First-principles data

According to RPBE, Pb segregated at the Σ9 (114)[1$\bar{1}$0] symmetric tilt grain boundary in bcc Mo (one solute atom per 0.84 nm²) (remark: only its sign in r2SCAN was checked against measurements) has a Rice-Wang strengthening energy per solute atom (positive = strengthening, negative = embrittling), solute left at its as-cleaved site of -1.72 eV. According to TASK, hydrogen interstitial close to the amorphous Y$_{2}$O$_{3}$/amorphous SiO$_{2}$ interface (5.0 Å into the amorphous Y2O3 from interface 1, bonded to 1 O at charge +2, bonded to 3 Y at charge -1) (remark: one site in one model; shallow levels aren't counted; includes a wider rearrangement of the stack; probably a metastable form; its depth differs with its charge) has a most stable defect charge state with the Fermi energy at the amorphous Y$_{2}$O$_{3}$ valence-band edge of 1 e and an equilibrium charge state at E$_{F}$ = E$_{C}$ in a-Y$_{2}$O$_{3}$ of -1 e. According to DD-PBE0 on HSE06 geometries, a complex of Mn replacing Ga and P replacing N in GaN (charge +1, spin 3/2, about Cs symmetry, nucleus: Ga with 4 N at 1.93 to 1.95 Å, 3.29 Å from the atom with the most spin, mean of 2 alike) has a ⁶⁹Ga quadrupole coupling constant of 6.83 MHz and a Voronoi spin population of the atom of 0.012 electrons. At the r²SCAN+rVV10 level, one N2 molecule on free-standing pristine graphene (in its physisorption well) shows a magnetic moment from the integrated net spin density of 0.00 μ_B. At the PBEsol on r²SCAN geometries level, vacancy-mediated Re diffusion in tetragonal IrO$_{2}$ (space group P4$_{2}$/mnm, tetragonal) (on Ir's site, paired with a vacancy of Ir) (remark: not checked against measurements) shows an impurity–vacancy binding energy (positive if attractive) of 1.61 eV. At the DFT (PBEsol) level, a 4-atom In cluster on bare TaC(100) (lowest form found, unreacted with the surface) (remark: the same calculation in r2SCAN+rVV10 missed its lab check) shows a per-atom dissociation energy of the supported cluster into isolated adatoms of 0.37 eV, an energy required to detach a single atom from the cluster onto the bare surface as an isolated adatom of 0.62 eV, an E$_{bind}$ per atom, free-atom reference (positive = stable) of 2.86 eV and a fragmentation energy into adsorbed clusters of 2 and 2 atoms of 0.43 eV. At the HISS level, interstitial oxygen near the interface between SiO$_{2}$ and Si(111) (0.7 Å into the Si from interface 1, bonded to 2 Si at charge 0, bonded to 2 Si at charge -2) (remark: one site in one model; one charge is only metastable; its rebonding leaves an atom further out short of a bond; the same calculation in HSE06 missed its lab check) shows a Fermi energy relative to the Si VBM at which charge states 0 and -1 are equally stable of 4.01 eV, a Fermi energy relative to the Si VBM at which charge states 0 and -2 are equally stable of 2.85 eV and a Fermi energy relative to the Si VBM at which charge states -1 and -2 are equally stable of 1.70 eV. According to DFT (r2SCAN), hexagonal Ti$_{2}$AlC (space group P6$_{3}$/mmc, hexagonal) (MAX-phase structure, in tension along [10-10], other stresses relaxed) has an elastic modulus E in the small-strain limit of 303 GPa. According to rev-vdW-DF2, the reaction CoCp2(g) + 5 HCHO(g) → Co(s) + 5 C2H2(g) + 5 CO(g) + 5 H2(g) (remark: this method missed its lab check, putting depositions too far uphill) has an electronic energy change of the reaction, ΔE of 12.22 eV, a thermodynamic driving force as ΔG of reaction at 200 °C, each gas at 1 bar of 4.76 eV, a thermodynamic driving force as ΔG of reaction at 300 °C, each gas at 1 bar of 3.47 eV and a thermodynamic driving force as ΔG of reaction at 400 °C, each gas at 1 bar of 2.16 eV. According to HSE06 (partly with r²SCAN force constants) + T-matrix, a Si interstitial in Ge (charge +2) (remark: not checked against measurements; from a small supercell, whose images affect the defect strongly) has a lowest resonant phonon-scattering frequency, sharp or broad, from the scattering phase shifts of 3.8 THz. At the RPBE on rescaled r²SCAN geometries level, an additional N atom in a-Ti$_{35}$Si$_{22}$N$_{43}$ (in one cell, at the most stable site, with nearby atoms Si 1.73, Ti 2.03, Ti 2.06, Ti 2.28, Ti 2.31 Å away, without zero-point energy) (remark: not checked against measurements; a learned potential made the glass) shows a solution energy E$_{sol}$ at the lowest-energy site (per atom, referenced to N$_{2}$ gas) of -1.77 eV. At the DFT (r2SCAN) level, a Ga atom (with a share of the trapped electrons; neighbours O at 1.88, 1.90 and 2.01 Å; nearest metal Ga at 2.64 Å; 1.57 Å from the defect) at an O vacancy (charge 0; the missing O was bonded to 1 In and 2 Ga; nearest metals Ga at 1.6 Å, Ga at 1.6 Å, In at 2.3 Å, Ga at 3.5 Å and Ga at 3.8 Å) in non-crystalline In–Ga–Zn oxide with [In]:[Ga]:[Zn] = 2:3:1 (remark: not checked against measurements; a learned potential made the glass; with the core hole its sign may differ) shows a Ga 1s XPS binding energy shift (initial-state approximation) referenced to the mean of all Ga sites in the defect-free film of 0.58 eV and a defect-induced initial-state shift in the Ga 1s binding energy of the same atom of 0.15 eV. At the DFT (r2SCAN) level, Mo replacing Ti in hexagonal Ti$_{3}$SiC$_{2}$ (space group P6$_{3}$/mmc, hexagonal) (the lowest of the inequivalent sites) (remark: not checked against measurements) shows a defect formation energy of dissolved Mo, chemical potentials fixed by bulk Mo and bulk Ti of 1.23 eV. According to DFT-LDA, the polar Pca2₁ phase of HfO$_{2}$ with 3.12 cat.% Sr and 6.25 cat.% Ta (stress-free, one quasi-random Hf29Ta2SrO64 cell, single domain, axis 1 the long one and 3 along the polarization as counted from fluorite) (remark: not checked against measurements) has a d33 of -2.6 pm/V, a d31 of -1.7 pm/V, a d32 of -1.7 pm/V, a d15 of -1.4 pm/V, a d24 of 8.0 pm/V and an effective piezoelectric coefficient d33,f of a clamped film along c of -3.86 pm/V. At the optB86b-vdW on r²SCAN geometries level, vacancy-mediated Ti diffusion in orthorhombic Mo$_{2}$C (space group Pbcn, orthorhombic) (on Mo's site, paired with a vacancy of Mo, axes a < c < b, rich limits set by the pure elements or spontaneous vacancies, ignoring other compounds) (remark: the same calculation in r2SCAN missed its lab check; diffusion in real samples may be far faster) shows a Q with thermal equilibrium vacancies (Mo-rich limit) of 5.42 eV and a Q with thermal equilibrium vacancies (C-rich limit) of 5.14 eV. According to DFT (PBEsol), Gd-doped polar orthorhombic HfO$_{2}$ (Pca2₁) with Gd on 6.25% of cation sites and charge-compensating vacancies on 1.56% of O sites ((001) film at -2% biaxial strain, one quasi-random Hf30Gd2O63 cell, uniform polarization reversal through the tetragonal structure) (remark: not checked against measurements) has a barrier height for polarization switching of 58.1 meV per formula unit, a ΔE between final and initial polarization states, E$_{final}$ − E$_{initial}$, with dopants kept on their original sites of 24.1 meV per formula unit and a ferroelectric polarization P$_{s}$ along c, half of the total reversal 2P_s of 54.6 μC/cm².